| compound | space group | case | functional | remark | result |
|---|---|---|---|---|---|
| SnMo₂S₂Se₄ | P3m1 | - | rVV10 | - | V/N 22.5 Å³/atom |
| delafossite copper indium oxide | R-3m | +3.6% shear strain between [11-20] and [1-100] | HISS | - | computed direct gap E_g,dir 3.669 eV; energy difference ΔE with respect to the unstrained lattice 3.427 meV per atom; tangential stress 2.261 GPa |
| Al₂Se₅ | I4/m | - | LDA | - | average high-frequency dielectric constant 10.65; n_avg (long-wavelength limit, mean over directions) 3.264 |
| Ba2CdF6 | P-3m1 | - | SevenNet-0+D3(BJ) (machine-learned potential) | - | G_H 27.05 GPa; isotropic Young's modulus in the Voigt–Reuss–Hill (VRH) scheme 71.31 GPa; C11 87.69 GPa; C12 40.17 GPa; C13 58.47 GPa; C33 115.7 GPa |
| Sr₂SeTe | R3m | - | r²SCAN | - | lowest optical phonon frequency at Γ (imaginary shown as negative) 23.68 cm-1; direction-averaged lattice contribution to the thermal conductivity at 300 K 2.283 W m-1 K-1; κ_L (⊥ c, 300 K) 2.602 W m-1 K-1; κ_ph ∥ c at 300 K 1.643 W m-1 K-1; κ_l,avg (300 K, no isotope scattering) 2.299 W m-1 K-1 |
| BiScO₄ | Cmmm | - | r²SCAN | - | density 6.779 g/cm^3; average nearest-neighbor distance 2.095 Å; lattice parameter a 6.751 Å; cell parameter along the b axis 7.005 Å; unit-cell edge length c 3.293 Å; avg. NN distance at the Sc site (6 neighbors) 2.115 Å |
| PtIrGeSi | Pmc2₁ | - | rMS-RPBEl | - | electronic density of states near the Fermi level (within about 0.2 eV) 0.142 states/eV per atom |
| Ti6Mn3TlCd2 | Cmmm | - | HISS+SOC | - | computed band gap 0.00 eV |
| PbGeO₄ | P2₁/c | - | LDA | - | ω_max(Γ) of the simulation cell 726.8 cm-1 |
| Ba2SrWO6 | I4/m | - | GGA-PBEsol | - | V/N 15.5 Å³/atom |
| GeSnO₃ | R-3c | - | mTASK | - | hole effective mass (harmonic mean over directions) 1.363 m_0 |
| Na₂Cs₂OAt₂ | I4/mmm | - | r²SCAN | - | E_form -1.46 eV atom⁻¹ |
| RuCrTiTa | P4mm | - | GGA-PBEsol | - | lowest optical phonon frequency at Γ (imaginary shown as negative) 129.4 cm-1 |
| CuAu-ordered InCuTe2 | P-4m2 | - | GGA-PBEsol | - | ω_max(Γ) of the simulation cell 177.5 cm-1 |
| BiNi₂ | Fd-3m | - | HSE | - | electronic density of states near the Fermi level (within about 0.2 eV) 0.325 states/eV per atom; spin polarization near E_F -38.15 %; largest on-site spin moment 0.577 μB |
| NbW | Fd-3m | -1% uniaxial strain along [001] | r²SCAN | without LO-TO splitting | highest Γ-point phonon frequency 254 cm-1 |
| SnAl₂O₅ | Cmcm | - | LAK | doubtful: it includes the strain energy of another functional's geometry | E_form -2.75 eV atom⁻¹ |
| V₂HfBaO₈ | P-3m1 | - | PET-OMat-S (machine-learned potential) | - | V/N 17.3 Å³/atom |
| InAl₃NP₃ | Cm | - | vdW-DF-cx | doubtful: it includes the strain energy of another functional's geometry | E_form -0.57 eV atom⁻¹ |
| PbCa₃S₄ | P4/mmm | at 6 GPa | mBJ | - | computed band gap 1.54 eV |
| TaWN | P4/nmm | - | r²SCAN | - | electronic density of states near the Fermi level (within about 0.2 eV) 0.246 states/eV per atom; ħω_p (directional average) 5.353 eV; ħω_p,ab 6.369 eV; Drude plasma frequency for light polarized along c 2.200 eV; mean ρ_0 × λ over crystal directions 14.04 10⁻¹⁶ Ω m²; ρλ figure of merit for basal-plane transport 9.969 10⁻¹⁶ Ω m² |
| Ba5SrO2Se4 | C2/m | - | GGA-PBEsol | - | E_form -2.16 eV atom⁻¹ |
| Zn₃MgGe₂O₈ | Cm | - | r²SCAN | - | E_form -1.83 eV atom⁻¹ |
| MnFeO₃ | R-3 | - | GGA-PBEsol | - | E_form -1.55 eV atom⁻¹ |